Calculated properties

Calculations on Ga2Ge3O9 in Cm (compare: mixture) with LDA against the same mixture relaxed again yield a formation energy with respect to competing phases (LDA) of 37 meV atom⁻¹.
With LDA against the same mixture, we obtain for Ni3InGa2 in P6/mmm (compare: mixture) a formation energy with respect to competing phases (LDA) of 5 meV atom⁻¹.
With LDA against the same mixture relaxed again, we obtain for Fe2CoNi in Fm-3m (compare: mixture) a formation energy with respect to competing phases (LDA) of 104 meV atom⁻¹.
With LDA against the same mixture relaxed again, we obtain for Zr5TiN6 in P-3m1 (compare: mixture) a formation energy with respect to competing phases (LDA) of 28 meV atom⁻¹.